r2SCAN meta-GGA predicts that Hf on Si's site next to interstitial Cu in α-quartz SiO2 [P3221] (charge +1, atom: Hf with 4 O at 1.90 to 1.98 Å, part of the defect) has a ground-state partial charge on hafnium from Bader analysis of 2.58 e.
RPBE-D3(0) on r2SCAN+rVV10 geometries gives one CO2 molecule on free-standing monolayer h-BN with a 13-atom hole (the three rings about one B) whose 9 rim atoms each carry one H (remark: r2SCAN+rVV10 missed its lab check on the few such cases measured) a ΔE<sub>ads</sub> in the physisorption well (negative when bound) of -0.261 eV.
r2SCAN on r2SCAN+rVV10 geometries predicts that a Mo atom (bonded to 4 N, and to 2 O of the surface) of intact adsorbed Mo(NtBu)2(NMe2)2 on hydroxylated monoclinic HfO<sub>2</sub>(-111) surface (2.3 terminal OH/nm², 2.3 bridging OH/nm²) (adsorbed at an areal density of 0.57/nm²) has an initial-state Bader charge of Mo (no core hole) of 2.29 e, a q<sub>Bader</sub>(Mo) with the core hole (hole charge included) of 1.97 e and an adsorbate's uptake of Bader electrons in response to core ionisation (overstates the charge transfer) of 0.23.
HSE06 hybrid DFT gives an interfacial O-vacancy–NH complex at the monoclinic HfO<sub>2</sub>(001)/amorphous SiO<sub>2</sub> interface (at a depth of 0.2 Å in monoclinic HfO<sub>2</sub> from interface 1) (remark: one site in one model; shallow levels aren't counted) a stable charge state with the Fermi level at the VBM of monoclinic HfO<sub>2</sub> of 2 e and a stable charge with the Fermi level at the CBM of monoclinic HfO<sub>2</sub> of 0.00 e.
r2SCAN meta-GGA gives an O atom (bonded to 3 In and 1 Zn; 3.93 Å from the defect) at an O vacancy holding one H (charge +1; as H on metal; the missing O was bonded to 1 In, 1 Ga and 1 Zn; nearest metals In at 1.7 Å, Zn at 2.1 Å, Ga at 2.4 Å, In at 3.2 Å and In at 3.4 Å) in a-In–Ga–Zn–O with cation ratio In:Ga:Zn = 2:3:1 (remark: such values missed their lab check; a learned potential made the glass; includes a lasting rearrangement of the glass) a C_Q (e²qQ/h) of ¹⁷O of -3.96 MHz and a quadrupole asymmetry parameter η of 0.46.
r2SCAN meta-GGA predicts that an extra titanium atom in fluorosilicate glass (SiOF) with F content of 7% (charge state 0, averaged over cells) (remark: the glass is a bond-switching model) has a Ti Bader charge, initial configuration of migration of 1.46 e, a M<sub>tot</sub> (initial state of migration) of 2 μ_B, a closest-atom distance from Ti at the starting site for migration of 1.84 Å and a strain energy of the glass in the initial state of migration of 8.36 eV.
rev-vdW-DF2//r2SCAN+rVV10 predicts that the reaction O-H* + O-SnMe3* → (O)2SnMe2* + CH4 (later ligand exchange; following O-H* + SnMe4 → O-SnMe3* + CH4; the grafted Sn is bonded to one O of the surface) on hydroxylated rutile SnO2(110), with 4.7 terminal OH and 4.7 bridging OH per nm² (1.29 nm² cell) (remark: r2SCAN+rVV10 missed its lab check on barriers; sensitive to the slab's thickness) has an activation barrier of 1.13 eV and a reverse activation energy from the adsorbed products of 1.46 eV.
r2SCAN molecular dynamics gives one impact of a neutral 35 eV Ar atom on bare Cu(111) (incident along the normal, aimed at a point 0.1 Å from the middle of the widest gap between the top atoms, on a line that passes 1.36 Å from Cu at the top and 1.47 Å from Cu at the top, slab at 0 K) (remark: one trajectory, not a mean) a kinetic energy of the retained atoms at the end of the 537 fs run of 5.16 eV, a rise in the system's potential energy when the run ends at 537 fs of 7.84 eV and an energy dissipated by the damping representing the surrounding solid by the end of the 537 fs run of 19.70 eV.